Simulation summary

CaIrGe3 [I4mm, No. 107]; PBEsol with spin–orbit coupling; ρ (I ∥ a) at 300 K 39 μΩ·cm; resistivity parallel to c at 300 K 25 μΩ·cm
Ba4BiPO [I4mm, No. 107]; r2SCAN+rVV10 and r2SCAN; average longitudinal optical (LO) phonon energy 20 meV
BaNbF7 [P21/m, No. 11], electrons; HSE06 with spin–orbit coupling (remark: The electrons are so heavy that they may hop rather than move in bands, which the calculation assumes); S (600 K, doping 1e+18 cm⁻³) -838 uV/K; S (600 K, doping 1e+19 cm⁻³) -639 uV/K; S (600 K, doping 1e+20 cm⁻³) -441 uV/K; S (600 K, doping 1e+21 cm⁻³) -241 uV/K
CrRh3 [Pm-3m, No. 221]; r²SCAN; first moment of the normalized chromium partial phonon density of states 205 1/cm; first moment of the normalized rhodium partial phonon density of states 170 1/cm